Computed values

Crystal & Symmetry & System & Theory & Remark & E_vac − EF [eV] \\
\hline
In3ZrHf3 & No. 176 & (0001) surface, 10.0 Å film & GGA-PBEsol & - & 4.25 \\
ordered Zr0.25Ti0.75Te2 & - & neutral tellurium vacancy (V_Te) (next to 2 Ti and 1 Zr) in a sheet, 36-atom cell & r²SCAN & - & 4.83 \\
Co3Hf2Sc2 & No. 166 & (10-11) surface, 11.2 Å film & OFR2 & - & 3.23 \\
ZrNiGe & Pnma & (001) surface, 10.9 Å film & HSE & - & 3.35 \\
TaRb2Cl6 & No. 225 & (111) surface, 5.7 Å film & r²SCAN & - & 3.29 \\
ZnRu6V5 & No. 65 & (010) surface, 12.6 Å film & r²SCAN & - & 4.89 \\
VSCl & C2/m & sheet, 1 layer & DFT-LDA & doubtful & 5.40 \\
NiIr2Sc3 & No. 123 & (101) surface, 9.0 Å film & vdW-DF-cx & - & 2.77 \\